First-principles data

- Nb2N (P-31m), Ta on Nb's site, rich limits set by the pure elements or spontaneous vacancies, ignoring other compounds: PBEsol on r2SCAN geometries (remark: not checked against measurements) solution energy (Nb-rich, Ta from bulk Ta) 0.00 eV, solution energy (N-rich, Ta from bulk Ta) -1.61 eV
- Ni-Al compound Ni2Al3 (No. 164), V_Ni–S complex, vacancy creation plus S insertion beside 7 Al, H2S dissociating to supply S and give off H2, removed Ni at the pure element's chemical potential: PBEsol on rescaled r2SCAN geometries (remark: not checked against measurements) solution energy (without zero-point energy) 2.06 eV, solution energy (with zero-point energy from r2SCAN) 1.97 eV
- Ta5N6 (tantalum nitride) (No. 193), V_N–C complex, 5 Ta and 1 N around C, counting N vacancy formation relative to pure N, C supplied by CH4 with loss of H2: r2SCAN+rVV10 on rescaled r2SCAN geometries (remark: not checked against measurements; the real crystal is probably full of vacancies, unlike this ideal one) solution energy (without zero-point energy) 2.39 eV, solution energy (with zero-point energy from r2SCAN) 1.84 eV
- NiAl (nickel monoaluminide) (No. 221), aluminum-site rhenium, Δμi ≤ 0 and vacancy E_f ≥ 0 as the only bounds on the rich limits, no limits from other compounds: r²SCAN (remark: not checked against measurements) solution energy (Ni-rich, Re from bulk Re) 1.37 eV, solution energy (Al-rich, Re from bulk Re) 2.43 eV
- Ni3Si (Pm-3m), interstitial Mo: r²SCAN (remark: not checked against measurements; it pushes an atom of Ni off its site) solution energy (against bulk Mo) 4.98 eV
- TiC (titanium carbide) (No. 225), rhodium in an interstitial position: optB86b-vdW on r2SCAN geometries (remark: not checked against measurements; it pushes an atom of C off its site) solution energy (against bulk Rh) 6.85 eV
- an extra La atom in amorphous SiO2 of ordinary density, built by bond switching, charge 0, mean over cells' lowest sites: r2SCAN+rVV10 on r2SCAN geometries (remark: not checked against measurements; the glass is a bond-switching model) solution energy (against bulk La) 0.17 eV, solution energy (against a free La atom) -4.05 eV
- RhAl (rhodium aluminide) (No. 221), rhodium-site tantalum: RPBE on r2SCAN geometries (remark: not checked against measurements) solution energy (against bulk Ta and bulk Rh) 3.25 eV
- interstitial Ni in amorphous La2Hf2O7, q = 0, average of the lowest-energy sites of the cells: PBEsol on r2SCAN geometries (remark: not checked against measurements; a learned potential made the glass) solution energy (against bulk Ni) 1.43 eV, solution energy (against a free Ni atom) -4.03 eV
- interstitial Pt in amorphous Cu50Zr50, initial guess: largest voids, structure relaxed, mean across sites: r²SCAN (remark: not checked against measurements; a learned potential made the glass) solution energy (against bulk Pt) -1.91 eV
- Ta4N5 (tantalum nitride) (No. 87), tantalum-site tin: optB86b-vdW on r2SCAN geometries (remark: not checked against measurements) solution energy (against bulk Sn and bulk Ta) 5.40 eV
- NbAl3 (niobium trialuminide) (No. 139), aluminum-site bismuth, energetically preferred site among the inequivalent ones: RPBE on r2SCAN geometries (remark: not checked against measurements) solution energy (against bulk Bi and bulk Al) 2.46 eV
- Au (gold) (No. 225), C–vacancy complex, relative to the vacancy-free host, C adjacent to 5 Au, CH4 as C source and H2 as by-product: RPBE on rescaled r2SCAN geometries (remark: not checked against measurements) solution energy (without zero-point energy) 5.62 eV, solution energy (with zero-point energy from r2SCAN) 5.06 eV
- interstitial Pt in amorphous W2C, initial guess: largest voids, structure relaxed, mean across sites: r²SCAN (remark: not checked against measurements; a learned potential made the glass; an estimate, as the glass settled further at some sites) solution energy (against bulk Pt) 0.47 eV
- TiAlN2 (titanium aluminum nitride) (No. 141), V_Ti–C complex, C next to 1 N, one Al atom moved from its own site to a site of Ti, host N displaced off the lattice sites, including the vacancy's formation, C taken from diamond, removed Ti referred to the pure element: r2SCAN+rVV10 on rescaled r2SCAN geometries (remark: not checked against measurements; a site further from the vacancy may bind it more) solution energy (without zero-point energy) 7.10 eV
- Ti5Si3 (pentatitanium trisilicide) (No. 193), titanium-site vanadium, lowest-energy inequivalent site, rich limits bounded by the elemental phases or spontaneous vacancy formation, competing compounds not considered: RPBE on r2SCAN geometries (remark: not checked against measurements) solution energy (Ti-rich, V from bulk V) 0.07 eV, solution energy (Si-rich, V from bulk V) -1.13 eV
- an extra Nb atom in amorphous Ni50Ta50, relaxed from the largest voids, mean over sites: RPBE on r2SCAN geometries (remark: not checked against measurements; a learned potential made the glass) solution energy (against bulk Nb) 0.54 eV
- ZrN (Fm-3m), Ge on N's site, rich limits set by the pure elements or spontaneous vacancies, ignoring other compounds: optB86b-vdW on r2SCAN geometries (remark: not checked against measurements) solution energy (Zr-rich, Ge from bulk Ge) 2.55 eV, solution energy (N-rich, Ge from bulk Ge) 5.37 eV
- an extra Y atom in amorphous SiOCN with 11% H, charge 0, mean over cells' lowest sites: DD-PBE0 on r2SCAN geometries (remark: not checked against measurements; the glass is a bond-switching model; charge or spin leaves the guest in some cells) solution energy (against a free Y atom) -4.02 eV
- Os-Al compound OsAl (No. 221), osmium-site rhenium, Δμi ≤ 0 and vacancy E_f ≥ 0 as the only bounds on the rich limits, no limits from other compounds: optB86b-vdW on r2SCAN geometries (remark: not checked against measurements) solution energy (Os-rich, Re from bulk Re) 0.71 eV, solution energy (Al-rich, Re from bulk Re) -0.02 eV
- TaN (tantalum nitride) (No. 189), argon in an interstitial position, lowest-energy site, Ar coordinated by 4 Ta and 6 N, relative to Ar gas: RPBE on rescaled r2SCAN geometries (remark: not checked against measurements; the small cell strains the interstitial, raising its energy) solution energy (without zero-point energy) 13.31 eV, solution energy (with zero-point energy from r2SCAN) 13.38 eV
- an extra Ni atom in amorphous Nb2O5, charge +1, Fermi level at mid-gap, mean over cells' lowest sites: PBEsol on r2SCAN geometries (remark: not checked against measurements; a learned potential made the glass; an electronic state is unsure; the glass settled further in some cells) solution energy (against bulk Ni) 0.76 eV, solution energy (against a free Ni atom) -4.70 eV
- NbB2 (niobium diboride) (No. 191), V_B–F complex, F coordinated by 1 B, vacancy formation energy included, F referenced to gas-phase F2 and removed B to elemental B: PBEsol on rescaled r2SCAN geometries (remark: not checked against measurements; the real crystal is probably full of vacancies, unlike this ideal one) solution energy (without zero-point energy) 1.65 eV, solution energy (with zero-point energy from r2SCAN) 1.70 eV
- interstitial Ru in amorphous ZrSiO4, q = 0, average of the lowest-energy sites of the cells: r²SCAN (remark: not checked against measurements; a learned potential made the glass) solution energy (against bulk Ru) 3.20 eV, solution energy (against a free Ru atom) -3.07 eV
- interstitial Ir in amorphous Si4O5N2, in charge state +3, EF = (E_VBM + E_CBM)/2, averaged over the most favourable site per cell: r²SCAN (remark: not checked against measurements; a learned potential made the glass) solution energy (against bulk Ir) 9.14 eV, solution energy (against a free Ir atom) 2.03 eV
- V2AlC (vanadium aluminum carbide) (No. 194), vanadium-site gold: PBEsol on r2SCAN geometries (remark: not checked against measurements) solution energy (against bulk Au and bulk V) 3.24 eV
- MoC (P-6m2), Zn on Mo's site: PBEsol on r2SCAN geometries (remark: not checked against measurements) solution energy (against bulk Zn and bulk Mo) 4.28 eV
- WSi2 (tungsten disilicide) (No. 139), silicon-site iridium: optB86b-vdW on r2SCAN geometries (remark: not checked against measurements; may not be converged with the cell's size) solution energy (against bulk Ir and bulk Si) 2.50 eV
- an extra Pb atom in hydrogenated amorphous silicon nitride (SiN:H) with 20% H, charge +1, Fermi level at mid-gap, mean over cells' lowest sites: r2SCAN+rVV10 on r2SCAN geometries (remark: not checked against measurements; the glass is a bond-switching model; the guest binds to a flaw of the glass in some cells) solution energy (against bulk Pb) 1.86 eV, solution energy (against a free Pb atom) -1.24 eV
- VN (P-6m2), Rh on N's site, rich limits set by the pure elements or spontaneous vacancies, ignoring other compounds: RPBE on r2SCAN geometries (remark: not checked against measurements; may not be converged with the cell's size) solution energy (V-rich, Rh from bulk Rh) 6.31 eV, solution energy (N-rich, Rh from bulk Rh) 8.26 eV
- TiSi (Pnma), Sc on Si's site, rich limits set by the pure elements or spontaneous vacancies, ignoring other compounds: optB86b-vdW on r2SCAN geometries (remark: not checked against measurements) solution energy (Ti-rich, Sc from bulk Sc) 1.76 eV, solution energy (Si-rich, Sc from bulk Sc) 3.31 eV
- CuAl2 (copper dialuminide) (No. 140), aluminum-site yttrium: r²SCAN (remark: not checked against measurements) solution energy (against bulk Y and bulk Al) -0.63 eV